First-principles data

DFT (r2SCAN) predicts that NbLi2Na2O4 (I4/mmm) has a theoretical density of 3.89 g/cm³, an atomization energy per atom of 4.65 eV per atom and a DOS at EF of 0.149 per eV per atom.
DFT (r2SCAN) predicts that MnCoSe2 (P-4m2) has a theoretical density of 4.91 g/cm³ and an energy above the convex hull of competing phases of 15 meV per atom.
DFT (r2SCAN) predicts that Bi3LaGe3Se9S3 (R3c) has a theoretical density of 5.98 g/cm³, an energy above the convex hull of competing phases of 48 meV per atom and an atomization energy per atom of 3.47 eV per atom.
DFT (r2SCAN) predicts that GaIrSc (Cmcm) has a theoretical density of 9.95 g/cm³, an atomization energy per atom of 5.55 eV per atom and a DOS at EF of 0.521 per eV per atom.